| Crystal | Symmetry | Theory | Result | observed |
|---|---|---|---|---|
| KAg2SbS4 | I-42m, tetragonal | r2SCAN-L | calculated bandgap energy 0.5 eV | - |
| triclinic CuWO4 | - | vdW-DF2 | shear modulus (isotropic average) 44.3 GPa; Young's modulus (isotropic average) 113 GPa; isotropic Poisson ratio ν 0.280; elastic constant C11 144 GPa; elastic constant C12 80.7 GPa; elastic constant C13 78.5 GPa | - |
| D8m Mo5Si3 | - | OFR2 | ΔHf -0.4 eV/atom | formation enthalpy = -309.62 kJ/mol (298 K) |
| CsCl-type LaAg | Pm-3m | r2SCAN | a 3.819 Å | a = 3.814 Å (CsCl type, polycrystal, 298 K, X-ray diffraction) |